At the r2SCAN level, IrPdIn2 (Fm-3m) shows an average atomic basin volume of iridium from Bader analysis of 21.4 Å3, an average atomic basin volume of palladium from Bader analysis of 17.3 Å3 and an average atomic basin volume of indium from Bader analysis of 14.9 Å3.
According to r2SCAN, CrAu6Al2 (Fmmm) has an average atomic basin volume of chromium from Bader analysis of 10.7 Å3, an average atomic basin volume of gold from Bader analysis of 20.8 Å3 and an average atomic basin volume of aluminum from Bader analysis of 6.6 Å3.
According to r2SCAN, Pd3Ge2 (Cmcm) has an average atomic basin volume of palladium from Bader analysis of 16.8 Å3 and an average atomic basin volume of germanium from Bader analysis of 14.3 Å3.
According to r2SCAN, Zr6AuTe2 (P-62m) has an average atomic basin volume of zirconium from Bader analysis of 18.3 Å3, an average atomic basin volume of gold from Bader analysis of 28.0 Å3 and an average atomic basin volume of tellurium from Bader analysis of 31.1 Å3.
According to r2SCAN+U, Pu3Br3Cl4 (I-43d) has an average atomic basin volume of plutonium from Bader analysis of 22.7 Å3, an average atomic basin volume of bromine from Bader analysis of 33.5 Å3 and an average atomic basin volume of chlorine from Bader analysis of 28.4 Å3.
According to r2SCAN, alpha-Cu(IO3)2 has an average atomic basin volume of copper from Bader analysis of 9.5 Å3, an average atomic basin volume of iodine from Bader analysis of 16.3 Å3 and an average atomic basin volume of oxygen from Bader analysis of 15.0 Å3.
According to r2SCAN, Na2CaV4O12 (P4/nbm) has an average atomic basin volume of sodium from Bader analysis of 8.6 Å3, an average atomic basin volume of calcium from Bader analysis of 11.7 Å3, an average atomic basin volume of vanadium from Bader analysis of 7.5 Å3 and an average atomic basin volume of oxygen from Bader analysis of 16.8 Å3.
At the r2SCAN level, CaTaNbIr2 (I-4m2) shows an average atomic basin volume of calcium from Bader analysis of 13.8 Å3, an average atomic basin volume of tantalum from Bader analysis of 16.4 Å3, an average atomic basin volume of niobium from Bader analysis of 15.6 Å3 and an average atomic basin volume of iridium from Bader analysis of 28.6 Å3.
According to r2SCAN, Sc4TiRu5 (P4/mmm) has an average atomic basin volume of scandium from Bader analysis of 9.9 Å3, an average atomic basin volume of titanium from Bader analysis of 9.5 Å3 and an average atomic basin volume of ruthenium from Bader analysis of 21.9 Å3.
According to r2SCAN, Ni4AlGe3 (Cm) has an average atomic basin volume of nickel from Bader analysis of 13.1 Å3, an average atomic basin volume of aluminum from Bader analysis of 6.7 Å3 and an average atomic basin volume of germanium from Bader analysis of 15.4 Å3.
At the r2SCAN level, Hf2Pd2AlSb (I-42d) shows an average atomic basin volume of hafnium from Bader analysis of 15.3 Å3, an average atomic basin volume of palladium from Bader analysis of 26.5 Å3, an average atomic basin volume of aluminum from Bader analysis of 11.7 Å3 and an average atomic basin volume of antimony from Bader analysis of 26.4 Å3.
According to r2SCAN, ScFe2Pd9 (P4/mmm) has an average atomic basin volume of scandium from Bader analysis of 9.8 Å3, an average atomic basin volume of iron from Bader analysis of 10.9 Å3 and an average atomic basin volume of palladium from Bader analysis of 16.3 Å3.